Computed values

DFT-HSE06 gives Pt4Zn2CdAl [Amm2] an E_form of -0.75 eV per atom.